compound; system; theory; remark; ¹⁷O isotropic hyperfine coupling constant [MHz]; smallest-magnitude ¹⁷O A-tensor principal component [MHz]; principal value of A(¹⁷O) with the second-largest magnitude [MHz]; oxygen-17 principal hyperfine parameter A of largest magnitude [MHz]
a-InGaZnO4 model prepared by cooling at 270 K/ps; "O atom (neighbours Ga at 1.89 Å (which has 4 O), In at 2.08 Å (3 O), In at 2.17 Å (5 O); 3.21 Å from the defect) at an O vacancy holding one H (charge 0; as H on metal; the missing O was bonded to 2 In, 1 Ga and 1 Zn; nearest metals Ga at 1.8 Å, Zn at 2.0 Å, In at 2.3 Å, In at 3.6 Å and In at 3.7 Å)"; HSE06 on r²SCAN geometries; "not checked against measurements; a learned potential made the glass; this form is never the stable one in HSE06"; -70.6; -57.5; -57.8; -96.4
amorphous ternary oxide containing gallium and zinc in a mole ratio of 1 to 5; "O atom (neighbours Zn at 1.95 Å (which has 4 O), Zn at 1.96 Å (3 O), Zn at 2.00 Å (3 O), Zn at 2.02 Å (4 O); 2.86 Å from the defect) at an O vacancy holding one H (charge 0; as H on metal; the missing O was bonded to 5 Zn; nearest metals Zn at 2.0 Å, Zn at 2.2 Å, Zn at 2.2 Å, Zn at 2.4 Å and Zn at 2.5 Å)"; LAK on r²SCAN geometries; "not checked against measurements; a learned potential made the glass; it may ionize in a larger cell; this form is never the stable one in HSE06"; -82.0; -76.0; -77.0; -93.0
non-crystalline In–Ga–Zn oxide with [In]:[Ga]:[Zn] = 2:1:1; "O atom (neighbours Ga at 1.89 Å (which has 3 O), In at 2.12 Å (5 O), In at 2.24 Å (6 O), In at 2.61 Å (6 O); 3.39 Å from the defect) at an O vacancy with one H 2.0 Å away (charge 0; as H on metal; the missing O was bonded to 1 In, 1 Ga and 1 Zn; the metals nearest to the vacant site are Ga at 1.7 Å, In at 2.3 Å, Zn at 2.6 Å, Zn at 2.9 Å and Ga at 3.4 Å)"; LAK on r²SCAN geometries; "not checked against measurements; a learned potential made the glass; this form is never the stable one in HSE06"; -22.7; -13.3; -13.9; -40.8
amorphous ternary oxide containing indium and zinc in a mole ratio of 2 to 1; "O atom (neighbours Zn at 1.97 Å (which has 4 O), In at 2.09 Å (3 O), In at 2.31 Å (6 O), In at 2.40 Å (5 O); 3.37 Å from the defect) at an O vacancy with one H 2.7 Å away (charge 0; as H on metal; the missing O was bonded to 3 In; the metals nearest to the vacant site are In at 1.7 Å, Zn at 2.4 Å, In at 2.5 Å, Zn at 2.5 Å and Zn at 3.2 Å)"; HSE06 on r²SCAN geometries; "not checked against measurements; a learned potential made the glass; the structure isn't a minimum in HSE06; it may ionize in a larger cell; this form is never the stable one in HSE06"; -24.4; -11.5; -11.7; -50.0
amorphous ternary oxide containing gallium and zinc in a mole ratio of 1 to 1; "O atom (neighbours Ga at 1.82 Å (which has 4 O), Ga at 1.85 Å (3 O), Zn at 1.90 Å (4 O); 3.31 Å from the defect) at an O vacancy holding one H (charge 0; as H on metal; the missing O was bonded to 3 Ga; nearest metals Ga at 1.9 Å, Ga at 2.0 Å, Ga at 2.4 Å, Zn at 2.9 Å and Zn at 3.4 Å)"; LAK on r²SCAN geometries; "not checked against measurements; a learned potential made the glass; it may ionize in a larger cell; this form is never the stable one in HSE06"; -102; -95.0; -95.0; -116
amorphous In-Ga-Zn oxide (In:Ga:Zn = 1:3:6); "O atom (neighbours Zn at 1.85 Å (which has 3 O), Zn at 1.98 Å (5 O), In at 2.17 Å (4 O); 2.78 Å from the defect) at an O vacancy holding one H (charge 0; as H on metal; the missing O was bonded to 1 In, 1 Ga and 2 Zn; nearest metals Ga at 1.9 Å, Zn at 2.0 Å, Zn at 2.3 Å, In at 2.8 Å and Ga at 3.6 Å)"; LAK on r²SCAN geometries; "not checked against measurements; a learned potential made the glass; it may ionize in a larger cell; this form is never the stable one in HSE06"; -71.2; -61.4; -61.6; -90.8
non-crystalline In–Ga–Zn oxide with [In]:[Ga]:[Zn] = 2:3:1; "O atom (neighbours Ga at 1.87 Å (which has 4 O), In at 2.09 Å (4 O), In at 2.15 Å (5 O); 2.56 Å from the defect) at an O vacancy with one H 3.0 Å away (charge 0; as H on metal; the missing O was bonded to 2 In, 1 Ga and 1 Zn; the metals nearest to the vacant site are In at 1.9 Å, In at 2.0 Å, In at 2.6 Å, In at 2.9 Å and In at 3.4 Å)"; HSE06 on r²SCAN geometries; "not checked against measurements; a learned potential made the glass; the structure isn't a minimum in HSE06; this form is never the stable one in HSE06"; -64.2; -49.8; -49.9; -92.8
amorphous ternary oxide containing indium and gallium in a mole ratio of 1 to 5; "O atom (neighbours Ga at 1.83 Å (which has 4 O), Ga at 1.87 Å (3 O), Ga at 1.95 Å (5 O); 3.24 Å from the defect) at an O vacancy holding one H (charge 0; as H on metal; the missing O was bonded to 3 Ga; nearest metals Ga at 1.9 Å, Ga at 1.9 Å, Ga at 2.5 Å, Ga at 3.3 Å and Ga at 3.5 Å)"; HSE06 on r²SCAN geometries; "not checked against measurements; a learned potential made the glass; this form is never the stable one in HSE06"; -56.3; -47.5; -47.8; -73.7